dielectric-dependent PBE0 predicts that a-Al₀.₅Si₀.₅O₀.₃₉N₀.₉₁/GaN (remark: a learned potential made the glass) has a calculated band gap of the dielectric of 4.91 eV.
dielectric-dependent PBE0 predicts that a-Ta₀.₆Zn₀.₄O₁.₉/GaN (remark: a learned potential made the glass) has a calculated band gap of the dielectric of 5.71 eV.
dielectric-dependent PBE0 predicts that amorphous In2O3 on GaN (remark: a learned potential made the glass) has a calculated band gap of the dielectric of 2.35 eV.
dielectric-dependent PBE0 predicts that a-Hf₀.₉Er₀.₁O₁.₉₅/GaN (remark: a learned potential made the glass; 4f levels left out) has a calculated band gap of the dielectric of 6.08 eV.
dielectric-dependent PBE0 predicts that amorphous Y0.7Ti0.3O1.65 on GaN (remark: a learned potential made the glass) has a calculated band gap of the dielectric of 5.52 eV.
dielectric-dependent PBE0 gives a-Zr₀.₇Si₀.₃O₂/4H-SiC (remark: a learned potential made the glass) a calculated band gap of the dielectric of 6.22 eV.
dielectric-dependent PBE0 predicts that a-Ta₀.₇Sc₀.₃O₂.₂/4H-SiC (remark: a learned potential made the glass) has a calculated band gap of the dielectric of 5.83 eV.
dielectric-dependent PBE0 predicts that a-Hf₂Tm₂O₇/GaN (remark: a learned potential made the glass; 4f levels left out) has a calculated band gap of the dielectric of 6.10 eV.